Calculated properties

| Compound | Space group | Functional | Remark | Heat of formation [eV/atom] |
|---|---|---|---|---|
| Ga6NP2As3 | P3m1 | PET-OMat-S (machine-learned potential) | - | -0.24 |
| vanadium zinc aluminum nitride V4ZnAlN2 | P-6m2 | PET-OMat-S (machine-learned potential) | - | -0.74 |
| sodium zinc phosphide NaZnP | P-6m2 | MACE-MPA-0+D3(BJ) (machine-learned potential) | - | -0.38 |
| intermetallic TaIr | Cmmm | r²SCAN | - | -0.60 |
| intermetallic V4CrFe3 | C2 | MACE-MPA-0 (machine-learned potential) | - | -0.08 |
| In4GaAs4Sb | R3m | HSE | - | -0.31 |
| intermetallic TiRuNi2 | P4/mmm | LAK | - | -0.30 |
| In5N2PSbAs | Cm | r²SCAN | - | -0.05 |
| Cs4H3F | I4/mmm | WC | doubtful: it includes the strain energy of another functional's geometry | -0.80 |
| LiTaIrIn | F-43m | GGA-PBEsol | - | -0.41 |
| intermetallic CaLa2Cu | P4/mmm | DFT-LDA | doubtful: it includes the strain energy of another functional's geometry | 0.01 |
| NbRhNi | P63/mmc | RPA@r2SCAN | doubtful: it includes the strain energy of another functional's geometry | -0.34 |
| rubidium sodium hafnium telluride Rb2Na2HfTe4 | C222 | MS0 | - | -1.02 |
| zirconium tantalum carbide ZrTa2C | P6_3/mmc | r²SCAN | - | -0.40 |
| sodium calcium yttrium fluoride NaCaYF6 | P3 | mBEEF | - | -4.07 |
| Sr2ZnO2ClBr | I4mm | MACE-MPA-0 (machine-learned potential) | - | -2.31 |
| magnesium cadmium beryllium sulfide MgCd2BeS4 | Pm | DFT-LDA | doubtful: it includes the strain energy of another functional's geometry | -0.94 |
| Al3AsSb2 | P3m1 | r²SCAN | - | -0.34 |
| titanium vanadium molybdenum selenide TiV2MoSe6 | R3 | r²SCAN | doubtful | -0.93 |
| BeZnGeSiAs4 | I-4 | MACE-MPA-0 (machine-learned potential) | - | -0.18 |
| ScHfZnIn | P4mm | MS0 | - | -0.34 |
| sodium lead chloride Na2PbCl4 | Cmmm | r²SCAN | - | -1.75 |
| zirconium hafnium nitride ZrHf3N4 | I4/mmm | r2SCAN+SOC | - | -1.89 |
| KClF2 | R-3m | RPA@r2SCAN | - | -1.74 |